At the r2SCAN+rVV10 level, adsorbed COS on alpha-quartz SiO2(0001), 9.7 geminal SiOH/nm² (coverage 0.70 per nm², intact) shows a shortest nonbonded distance from adsorbate O to surface Si of 3.34 Å, a largest change in S-C bond length on adsorption of -0.004 Å and a largest change in C-O bond length on adsorption of 0.002 Å.